r2SCAN+rVV10 gives the reaction Si-CH3 + CH3OH → Si-OCH3 + CH4 of one molecule with one Si-CH3 bond in hydrogenated amorphous silicon carbide (SiC:H) with 42% H (modelled as Si40C44H60) (at one 1.85 Å bond picked for a low transition state, with the attacked Si bonded to 4 C, and the leaving C to 3 H and 1 Si at angles of 105°, 111° and 116° to the bond, with the molecule beside it, before it reacts) (remark: the glass is a bond-switching model) an atoms-in-molecules (AIM) charge on the Si undergoing attack of 2.77 e, a Bader effective charge of the departing C atom of -0.78 e, a net atomic charge of the molecule's O from Bader analysis of -1.20 e and an atoms-in-molecules (AIM) net charge of the transferred hydrogen of 0.61 e.
r2SCAN+rVV10 predicts that the reaction Si-Si + HCl → Si-Cl + H-Si of one molecule with one Si-Si bond in a-Si:H with 10 at.% H (H12Si108 model) (at one 2.37 Å bond picked as typical, with the attacked Si bonded to 4 Si, and the leaving Si to 4 Si at angles of 90°, 96° and 116° to the bond, before the molecule comes) (remark: a learned potential made the glass) has an atoms-in-molecules (AIM) charge on the Si undergoing attack of 0.00 e and a Bader effective charge of the departing Si atom of 0.03 e.
r2SCAN+rVV10 gives the reaction Si-O + HBr → Si-Br + H-O of one molecule with one Si-O bond in amorphous SiO2 with one OH group per six Si atoms (Si36O75H6 model) (reaction product at one 1.63 Å bond chosen for a low-energy saddle point, where the attacked Si had 4 O neighbours and the leaving O had 2 Si, its other bond lying at 136° to this one) (remark: the glass is a bond-switching model) an atoms-in-molecules (AIM) charge on the Si undergoing attack of 3.14 e, a Bader effective charge of the departing O atom of -1.47 e, a net atomic charge of the molecule's Br from Bader analysis of -0.67 e and an atoms-in-molecules (AIM) net charge of the transferred hydrogen of 0.66 e.